Computed values

With DFT (PBE), we obtain for GeHf5N8 (Pm) a theoretical smallest valence-to-conduction band gap at the same k-point of 1.318 eV. Calculations on a freestanding sheet of GeSe (germanium(II) selenide) (+1.6% in-plane biaxial strain) with MS2 yield an ionization potential (IP) of 4.8 eV. With r2SCAN+rVV10, we obtain for Hg2O (dimercury oxide) (Pn-3m) a mean atomic volume of 23 A^3/atom. With r2SCAN meta-GGA, we obtain for CuPtAsS2 (Cmc2_1) ([010] axis strained uniaxially by +2.4%) a maximum first-shell As–neighbour separation r_max of 2.461 Å and an average lateral strain of -0.729 %. Calculations on YSc3GaN5 (yttrium scandium gallium nitride) (I4mm) with MACE-MPA-0 (machine-learned potential) yield an E_form of -1.4 eV per atom. With PET-MAD-S 1.6 (machine-learned potential), we obtain for Hf3CN2 (P6_322) (+1.6% (0001) biaxial strain) a mean atomic volume of 12 A^3/atom. Calculations on SbVSe4 (P-6m2) (+1% axial strain along [11-20] at fixed cross-section) with PBE+D3(BJ) yield a density of states within about 0.2 eV of the Fermi energy of 0.432 states/eV per atom, a spin polarization near the Fermi level of -20.55 %, a largest single-site spin moment (m_max) of 0.980 μ_B, a ΔE vs. the undeformed cell of 0.764 meV atom⁻¹ and a tension-positive uniaxial stress of 1.020 GPa. Calculations on W2Mo2S3Te5 (Pm) (-3.6% biaxial strain in the (001) plane) with r2SCAN+rVV10 yield a theoretical energy band gap of 0.2 eV.